Simulation summary

HexSH adsorbed on bare α-MoO3(010), coverage 0.77 per nm², intact
functional: r2SCAN+rVV10
remark: the gap nearly closes, so it's sensitive to the cell and method
closest-contact distance between adsorbate S and surface O atoms not bonded to each other: 3.22 Å